Calculated properties

isolated neutral Co–Sr atom pair, unrestricted formalism, lowest electronic state obtained / scalar-relativistic Hartree-Fock (remark: unlike r2SCAN's) / net number of unpaired spins (0.35 Å apart) 3 / net number of unpaired spins (1.8 Å apart) 3 / net number of unpaired spins (2 Å apart) 3 / net number of unpaired spins (2.2 Å apart) 3
dissociation of adsorbed CH2CC into adsorbed CHCC and H on Ru(0001) / optB88-vdW//rev-vdW-DF2 (remark: not checked against measurements) / reaction energy (each species adsorbed separately) 0.07 eV
In2O3 with an amorphous structure, In atom (bonded to 5 O at 2.04 to 2.24 Å), pristine, quenched model 1 / LAK on r2SCAN geometries (remark: such values missed their lab check, which had only other elements; a learned potential made the glass) / quadrupole coupling C_Q of ¹¹⁵In 301 MHz
gas-phase reaction VF3 → VF2 + F / ωB97M-V//PBE0-D3(BJ) / bond dissociation enthalpy at 298 K 499.0 kJ/mol / Gibbs energy of reaction at 298 K and 1 bar 463 kJ/mol / Gibbs energy of reaction at 500 K and 1 bar 439 kJ/mol / Gibbs energy of reaction at 700 K and 1 bar 415 kJ/mol